Formula & Space group & System & Theory & Remark & Result \\
\hline
RhGe$_4$ & P3$_1$21, No. 152 & - & BEEF-vdW & - & near-Fermi-level density of states (DOS, window half-width ≈ 0.4 eV) 0.275 states/eV per atom \\
tau-manganese aluminum & P4/mmm, No. 123 & $\mathrm{Zn_{Mn}}$ center, sublattice concentration 1/16 & r2SCAN+rVV10 & - & near-Fermi-level density of states (DOS, window half-width ≈ 0.4 eV) 0.505 states/eV per atom; spin polarisation near the Fermi level -33.54 %; total spin moment m$_s$ of the cell 40.27 Bohr magnetons; maximum spin magnetic moment on a single atom 2.984 Bohr magnetons \\
Pd3Ag2Sn & P2/m & - & rev-vdW-DF2 & - & near-Fermi-level density of states (DOS, window half-width ≈ 0.4 eV) 0.332 states/eV per atom \\
Hf2TiTaN & P4/mmm & neutral Hf-on-Ta antisite, 30-atom cell & r2SCAN+SOC & - & near-Fermi-level density of states (DOS, window half-width ≈ 0.4 eV) 0.686 states/eV per atom \\
ordered Sn$_{0.2}$Ge$_{0.8}$ & C2/m, No. 12 & - & optB88-vdW & doubtful & near-Fermi-level density of states (DOS, window half-width ≈ 0.4 eV) 0.134 states/eV per atom \\
VRh6Ga & P4/mmm & - & AM05 & - & near-Fermi-level density of states (DOS, window half-width ≈ 0.4 eV) 0.932 states/eV per atom \\
Zr4AsS5 & C2/m & - & optB86b-vdW & - & near-Fermi-level density of states (DOS, window half-width ≈ 0.4 eV) 0.439 states/eV per atom \\
Ta$_4$MoSSe$_9$ & Cm, No. 8 & $\mathrm{Bi_{Se}}$ center (site 9 of 9), sublattice concentration 1/27 & rVV10 & - & near-Fermi-level density of states (DOS, window half-width ≈ 0.4 eV) 0.681 states/eV per atom \\
ζ′-Au$_5$Sn & - & - & vdW-DF3-opt2 & - & near-Fermi-level density of states (DOS, window half-width ≈ 0.4 eV) 0.290 states/eV per atom \\
La$_4$Ga$_2$Al & R$\bar{3}$m, No. 166 & $\mathrm{Sn_{Ga}}$ center, sublattice concentration 1/8 & BLYP & - & near-Fermi-level density of states (DOS, window half-width ≈ 0.4 eV) 0.985 states/eV per atom \\
ordered W$_{0.5}$Mo$_{0.5}$C & Imm2, No. 44 & - & rev-vdW-DF2 & - & near-Fermi-level density of states (DOS, window half-width ≈ 0.4 eV) 0.195 states/eV per atom \\
In$_3$Se$_4$ & R$\bar{3}$m, No. 166 & - & SG4 & - & near-Fermi-level density of states (DOS, window half-width ≈ 0.4 eV) 0.182 states/eV per atom \\
La2Au3Cu & Pmm2 & - & r2SCAN+SOC & - & near-Fermi-level density of states (DOS, window half-width ≈ 0.4 eV) 0.658 states/eV per atom \\
Ti$_5$Ni$_6$Al & Immm, No. 71 & - & GGA-PBEsol & - & near-Fermi-level density of states (DOS, window half-width ≈ 0.4 eV) 1.093 states/eV per atom \\
Ti$_4$Zr$_2$C$_5$ & R$\bar{3}$m, No. 166 & neutral $\mathrm{Ti_{Zr}}$ center, cell size N$_{atoms}$ = 33 & r2SCAN+SOC & - & near-Fermi-level density of states (DOS, window half-width ≈ 0.4 eV) 0.474 states/eV per atom \\
D019 MoIr$_3$ & - & $\mathrm{Nb_{Mo}}$ center, dopant: Nb, 25% & LDA & - & near-Fermi-level density of states (DOS, window half-width ≈ 0.4 eV) 0.574 states/eV per atom \\
Ta$_{11}$CdSe$_{24}$ & P31m, No. 157 & - & r2SCAN+D3(BJ) & - & near-Fermi-level density of states (DOS, window half-width ≈ 0.4 eV) 0.570 states/eV per atom \\
PdAu$_4$Ag$_4$ & I4/mmm, No. 139 & $\mathrm{Pt_{Ag}}$ center, sublattice concentration 1/12 & HSEsol & - & near-Fermi-level density of states (DOS, window half-width ≈ 0.4 eV) 0.234 states/eV per atom \\
YNiZnSi$_2$ & I$\bar{4}$m2, No. 119 & neutral $\mathrm{Zn_{i}}$ center, cell size N$_{atoms}$ = 25 & LDA & - & near-Fermi-level density of states (DOS, window half-width ≈ 0.4 eV) 0.239 states/eV per atom \\
Y$_4$IrSe$_3$ & Cmmm, No. 65 & - & GGA-PBEsol & - & near-Fermi-level density of states (DOS, window half-width ≈ 0.4 eV) 0.585 states/eV per atom \\
orthorhombic Cu₄ScLa & Cmmm, No. 65 & Fe on the Cu site (FeCu), 1 in 16 & r²SCAN & - & near-Fermi-level density of states (DOS, window half-width ≈ 0.4 eV) 0.704 states/eV per atom; spin polarisation near the Fermi level -10.18 %; total spin moment m$_s$ of the cell 1.844 Bohr magnetons; maximum spin magnetic moment on a single atom 2.814 Bohr magnetons \\
In$_4$N$_2$AsSb & Pmm2, No. 25 & neutral $\mathrm{V_{As}}$ center, cell size N$_{atoms}$ = 32 & LDA & - & near-Fermi-level density of states (DOS, window half-width ≈ 0.4 eV) 0.200 states/eV per atom \\
face-centered cubic actinium & - & - & GGA-PBEsol & - & near-Fermi-level density of states (DOS, window half-width ≈ 0.4 eV) 1.584 states/eV per atom; G$_{VRH}$ 16.29 GPa; polycrystalline Young's modulus (Hill) 40.29 GPa; single-crystal elastic constant C11 39.65 GPa; single-crystal elastic constant C12 18.42 GPa; single-crystal elastic constant C44 21.71 GPa \\
TaIrSi & Pnma, No. 62 & $\mathrm{Ag_{Ta}}$ center, dopant: Ag, 6.25% & r²SCAN & - & near-Fermi-level density of states (DOS, window half-width ≈ 0.4 eV) 0.332 states/eV per atom \\
TaWMoN3 & P3 & Ru substituting for Mo, 1 in 6 & r²SCAN & - & near-Fermi-level density of states (DOS, window half-width ≈ 0.4 eV) 0.482 states/eV per atom \\
TiFe$_2$Al$_5$ & I4/mmm, No. 139 & - & optB88-vdW & - & near-Fermi-level density of states (DOS, window half-width ≈ 0.4 eV) 0.766 states/eV per atom; spin polarisation near the Fermi level -57.86 %; maximum spin magnetic moment on a single atom 1.797 Bohr magnetons \\
Sn$_2$Ge$_7$C$_3$ & Cm, No. 8 & - & LDA & - & near-Fermi-level density of states (DOS, window half-width ≈ 0.4 eV) 0.081 states/eV per atom \\
MoIrSi & Pnma, No. 62 & $\mathrm{Ga_{Si}}$ center, sublattice concentration 1/8 & HSE06 & - & near-Fermi-level density of states (DOS, window half-width ≈ 0.4 eV) 0.347 states/eV per atom \\
LaScTiIr$_2$ & I$\bar{4}$m2, No. 119 & $\mathrm{Zr_{Sc}}$ center, sublattice concentration 1/5 & r2SCAN+SOC & doubtful: the average over energy may be far from the value at the Fermi level itself, and can even change the other way & near-Fermi-level density of states (DOS, window half-width ≈ 0.4 eV) 0.832 states/eV per atom \\
Rh$_2$AgZn$_3$ & Cmmm, No. 65 & - & WC & - & near-Fermi-level density of states (DOS, window half-width ≈ 0.4 eV) 0.236 states/eV per atom \\
YPdAs$_2$ & C2/m, No. 12 & $\mathrm{Ni_{Pd}}$ center, sublattice concentration 1/8 & r²SCAN & doubtful: the cells may differ in a second way, such as a distortion that only some of them made, so their differences needn't come from the stated change & near-Fermi-level density of states (DOS, window half-width ≈ 0.4 eV) 0.573 states/eV per atom \\
α-molybdenum diboride & P6/mmm, No. 191 & $\mathrm{Al_{Mo}}$ center, sublattice concentration 1/8 & r2SCAN+SOC & - & near-Fermi-level density of states (DOS, window half-width ≈ 0.4 eV) 0.408 states/eV per atom \\